DFT-r2SCAN predicts that a neutral In-on-P antisite in In5P2AsSb2 in Cm (30-atom cell) has an average displacement of first-nearest-neighbor atoms away from the defect site of 0.155 Å and a largest atomic shift in the host crystal of 0.262 Å.